At the PBE0+SOC level, Cs4BeP2 (space group R-3m) shows an atomic volume of 40.8 Å³ per atom.

At the DFT (r2SCAN) level, a neutral Al-on-Pt antisite (site 1 of 2) in Pt3Cu2Al10 (space group C2/m) (45-atom cell) shows a mean radial shift ⟨Δr⟩ of the defect's first neighbours (negative if inward) of 0.088 Å and a maximum change in position of a host atom of 0.100 Å.

At the PET-OMAD-S (machine-learned potential) level, Ag substituting for Pd (11-fold site) in Pd7SnGe2 (space group Fmmm) (1 in 21) shows a substitution energy E_sub of 1.01 eV.

At the DFT (PBEsol) level, AlGeO3 (space group P-31m) shows a hole effective mass m_h* harmonically averaged over directions of 0.644 mₑ, a VRH shear modulus G of 70.95 GPa, a Young's modulus E in the Hill approximation of 181.3 GPa, an elastic modulus C11 of 310.3 GPa and an elastic modulus C12 of 86.83 GPa.